First-principles data

We ran r2SCAN on Sc2Al3Si2 (C2/m) (remark: metallic, and in good metals electrons carry most of the heat) and found that its bulk over shear modulus is 1.31, its longitudinal sound speed is 8.05 km/s, its transverse sound speed is 4.95 km/s, its mean sound speed is 5.46 km/s, its Debye temperature is 634 K and its minimum lattice thermal conductivity is 1.5 W/(m K).

When Rh2FeSn (I4/mmm, #139) is calculated with r2SCAN (remark: metallic, and in good metals electrons carry most of the heat), the bulk over shear modulus is 2.38, the longitudinal sound speed is 5.44 km/s, the transverse sound speed is 2.82 km/s, the mean sound speed is 3.16 km/s, the Debye temperature is 382 K and the minimum lattice thermal conductivity is 1.0 W/(m K).

We ran r2SCAN on skutterudite RhSb3 and found that its bulk over shear modulus is 1.63, its longitudinal sound speed is 4.80 km/s, its transverse sound speed is 2.79 km/s, its mean sound speed is 3.09 km/s, its Debye temperature is 314 K and its minimum lattice thermal conductivity is 0.67 W/(m K).

When elpasolite Rb2KCrF6 is calculated with r²SCAN+U, the bulk over shear modulus is 2.25, the longitudinal sound speed is 4.33 km/s, the transverse sound speed is 2.29 km/s, the mean sound speed is 2.56 km/s, the Debye temperature is 296 K and the minimum lattice thermal conductivity is 0.75 W/(m K).

When YTiAu6 (Pmm2, #25) is calculated with r2SCAN (remark: metallic, and in good metals electrons carry most of the heat), the bulk over shear modulus is 3.36, the longitudinal sound speed is 3.51 km/s, the transverse sound speed is 1.62 km/s, the mean sound speed is 1.83 km/s, the Debye temperature is 206 K and the minimum lattice thermal conductivity is 0.54 W/(m K).

When pyrochlore Gd2Sn2O7 is calculated with r2SCAN, the bulk over shear modulus is 1.87, the longitudinal sound speed is 6.42 km/s, the transverse sound speed is 3.59 km/s, the mean sound speed is 3.99 km/s, the Debye temperature is 505 K and the minimum lattice thermal conductivity is 1.4 W/(m K).

We ran r2SCAN on Hf2N2Se (Immm) and found that its bulk over shear modulus is 2.05, its longitudinal sound speed is 5.03 km/s, its transverse sound speed is 2.74 km/s, its mean sound speed is 3.05 km/s, its Debye temperature is 350 K and its minimum lattice thermal conductivity is 0.87 W/(m K).

When C6H12ClCuNO5 (Cc, #9) is calculated with r²SCAN+rVV10, the bulk over shear modulus is 2.43, the longitudinal sound speed is 4.35 km/s, the transverse sound speed is 2.24 km/s, the mean sound speed is 2.51 km/s, the Debye temperature is 367 K and the minimum lattice thermal conductivity is 1.2 W/(m K).

We ran r²SCAN+U+rVV10 on MnAl2Br2Cl6 (C2/m, #12) and found that its bulk over shear modulus is 2.17, its longitudinal sound speed is 2.54 km/s, its transverse sound speed is 1.36 km/s, its mean sound speed is 1.51 km/s, its Debye temperature is 149 K and its minimum lattice thermal conductivity is 0.32 W/(m K).

We ran r2SCAN on Y6CrGe2S14 (P1, #1) and found that its bulk over shear modulus is 2.21, its longitudinal sound speed is 5.07 km/s, its transverse sound speed is 2.69 km/s, its mean sound speed is 3.01 km/s, its Debye temperature is 324 K and its minimum lattice thermal conductivity is 0.76 W/(m K).

When YScMg6 (P4/mmm) is calculated with r2SCAN (remark: metallic, and in good metals electrons carry most of the heat), the bulk over shear modulus is 2.38, the longitudinal sound speed is 5.30 km/s, the transverse sound speed is 2.75 km/s, the mean sound speed is 3.08 km/s, the Debye temperature is 317 K and the minimum lattice thermal conductivity is 0.72 W/(m K).

When La2AuGa3 (Pmm2, #25) is calculated with r2SCAN (remark: metallic, and in good metals electrons carry most of the heat), the bulk over shear modulus is 2.32, the longitudinal sound speed is 3.81 km/s, the transverse sound speed is 1.99 km/s, the mean sound speed is 2.23 km/s, the Debye temperature is 229 K and the minimum lattice thermal conductivity is 0.52 W/(m K).

We ran r2SCAN on Hf2Fe3Sn (P6_3/mmc, #194) (remark: metallic, and in good metals electrons carry most of the heat) and found that its bulk over shear modulus is 1.81, its longitudinal sound speed is 4.56 km/s, its transverse sound speed is 2.57 km/s, its mean sound speed is 2.86 km/s, its Debye temperature is 338 K and its minimum lattice thermal conductivity is 0.85 W/(m K).

We ran r²SCAN+rVV10 on KSbSe2 (P-1, #2) and found that its bulk over shear modulus is 1.89, its longitudinal sound speed is 2.84 km/s, its transverse sound speed is 1.58 km/s, its mean sound speed is 1.76 km/s, its Debye temperature is 168 K and its minimum lattice thermal conductivity is 0.34 W/(m K).

When CaAg4 (I4/m, #87) is calculated with r2SCAN (remark: metallic, and in good metals electrons carry most of the heat), the bulk over shear modulus is 3.63, the longitudinal sound speed is 3.31 km/s, the transverse sound speed is 1.49 km/s, the mean sound speed is 1.68 km/s, the Debye temperature is 185 K and the minimum lattice thermal conductivity is 0.48 W/(m K).

When Sr2NiPdAs4 (Amm2, #38) is calculated with r2SCAN (remark: metallic, and in good metals electrons carry most of the heat), the bulk over shear modulus is 2.38, the longitudinal sound speed is 4.37 km/s, the transverse sound speed is 2.27 km/s, the mean sound speed is 2.54 km/s, the Debye temperature is 274 K and the minimum lattice thermal conductivity is 0.65 W/(m K).

When CoTi(SO4)3 (Cc, #9) is calculated with r²SCAN+U, the bulk over shear modulus is 2.04, the longitudinal sound speed is 6.20 km/s, the transverse sound speed is 3.38 km/s, the mean sound speed is 3.77 km/s, the Debye temperature is 470 K and the minimum lattice thermal conductivity is 1.3 W/(m K).

We ran r²SCAN+U on Li5V(PO4)2F2 (P2_1/c, #14) and found that its bulk over shear modulus is 1.80, its longitudinal sound speed is 7.05 km/s, its transverse sound speed is 3.99 km/s, its mean sound speed is 4.43 km/s, its Debye temperature is 616 K and its minimum lattice thermal conductivity is 1.8 W/(m K).

When C14H18Cl4MoN2 (C2/m, #12) is calculated with r²SCAN+rVV10, the bulk over shear modulus is 2.06, the longitudinal sound speed is 3.50 km/s, the transverse sound speed is 1.90 km/s, the mean sound speed is 2.12 km/s, the Debye temperature is 289 K and the minimum lattice thermal conductivity is 0.85 W/(m K).

We ran r2SCAN on ZrAgAu (Imm2) (remark: metallic, and in good metals electrons carry most of the heat) and found that its bulk over shear modulus is 3.39, its longitudinal sound speed is 4.02 km/s, its transverse sound speed is 1.85 km/s, its mean sound speed is 2.08 km/s, its Debye temperature is 234 K and its minimum lattice thermal conductivity is 0.61 W/(m K).

When Sr3As4 (Fdd2, #43) is calculated with r²SCAN+rVV10, the bulk over shear modulus is 1.65, the longitudinal sound speed is 4.06 km/s, the transverse sound speed is 2.35 km/s, the mean sound speed is 2.61 km/s, the Debye temperature is 255 K and the minimum lattice thermal conductivity is 0.53 W/(m K).

We ran r2SCAN on Ba5Ga5Pb (P-6m2) (remark: metallic, and in good metals electrons carry most of the heat) and found that its bulk over shear modulus is 1.62, its longitudinal sound speed is 3.10 km/s, its transverse sound speed is 1.81 km/s, its mean sound speed is 2.00 km/s, its Debye temperature is 189 K and its minimum lattice thermal conductivity is 0.38 W/(m K).

When Sc4RhAgAu2 (R-3m, #166) is calculated with r2SCAN (remark: metallic, and in good metals electrons carry most of the heat), the bulk over shear modulus is 3.63, the longitudinal sound speed is 4.26 km/s, the transverse sound speed is 1.91 km/s, the mean sound speed is 2.15 km/s, the Debye temperature is 241 K and the minimum lattice thermal conductivity is 0.64 W/(m K).

When ScMo2 (P6_3/mmc, #194) is calculated with r2SCAN (remark: metallic, and in good metals electrons carry most of the heat), the bulk over shear modulus is 3.53, the longitudinal sound speed is 5.61 km/s, the transverse sound speed is 2.54 km/s, the mean sound speed is 2.87 km/s, the Debye temperature is 325 K and the minimum lattice thermal conductivity is 0.86 W/(m K).

We ran r2SCAN on WPd2Pt3 (Cmmm) (remark: metallic, and in good metals electrons carry most of the heat) and found that its bulk over shear modulus is 2.58, its longitudinal sound speed is 4.64 km/s, its transverse sound speed is 2.35 km/s, its mean sound speed is 2.63 km/s, its Debye temperature is 317 K and its minimum lattice thermal conductivity is 0.85 W/(m K).

When La4Co (I4_1/amd, #141) is calculated with r2SCAN (remark: metallic, and in good metals electrons carry most of the heat), the bulk over shear modulus is 2.22, the longitudinal sound speed is 2.78 km/s, the transverse sound speed is 1.47 km/s, the mean sound speed is 1.65 km/s, the Debye temperature is 153 K and the minimum lattice thermal conductivity is 0.31 W/(m K).

When HfFe5B2 (Immm, #71) is calculated with r2SCAN (remark: metallic, and in good metals electrons carry most of the heat), the bulk over shear modulus is 1.76, the longitudinal sound speed is 6.36 km/s, the transverse sound speed is 3.61 km/s, the mean sound speed is 4.01 km/s, the Debye temperature is 537 K and the minimum lattice thermal conductivity is 1.5 W/(m K).

We ran r²SCAN+rVV10 on Cs3Fe2S4 (Pnma, #62) and found that its bulk over shear modulus is 1.94, its longitudinal sound speed is 3.30 km/s, its transverse sound speed is 1.82 km/s, its mean sound speed is 2.03 km/s, its Debye temperature is 195 K and its minimum lattice thermal conductivity is 0.40 W/(m K).

When CsNa2Be6(BO3)5 (C2) is calculated with r2SCAN, the bulk over shear modulus is 2.60, the longitudinal sound speed is 7.79 km/s, the transverse sound speed is 3.93 km/s, the mean sound speed is 4.41 km/s, the Debye temperature is 587 K and the minimum lattice thermal conductivity is 1.7 W/(m K).

When Cu3Mg2SbO6 (R-3c, #167) is calculated with r2SCAN, the bulk over shear modulus is 2.39, the longitudinal sound speed is 6.17 km/s, the transverse sound speed is 3.20 km/s, the mean sound speed is 3.58 km/s, the Debye temperature is 468 K and the minimum lattice thermal conductivity is 1.3 W/(m K).

We ran r2SCAN on Nb5Rh4Ir (P4/mmm) (remark: metallic, and in good metals electrons carry most of the heat) and found that its bulk over shear modulus is 2.81, its longitudinal sound speed is 5.64 km/s, its transverse sound speed is 2.77 km/s, its mean sound speed is 3.11 km/s, its Debye temperature is 370 K and its minimum lattice thermal conductivity is 0.99 W/(m K).

We ran r2SCAN on TiTa3S6 (P6_322, #182) and found that its bulk over shear modulus is 1.36, its longitudinal sound speed is 5.30 km/s, its transverse sound speed is 3.23 km/s, its mean sound speed is 3.57 km/s, its Debye temperature is 405 K and its minimum lattice thermal conductivity is 0.95 W/(m K).